DFT results

Within Boltzmann equation in r2SCAN+U, Fe8O9 in #2 is found to have a mean phonon Γ/ω (r2SCAN+U, 300 K) of 3.7 %. WOF2 in #87 (temperature: 300) was studied in Boltzmann equation in r2SCAN+U, where its mean phonon Γ/ω (r2SCAN+U, 300 K) equals 2.3 % and its proportion of κ_lat due to intermode phonon tunnelling at 300 K (Boltzmann transport, r²SCAN+U) equals 3.42 %.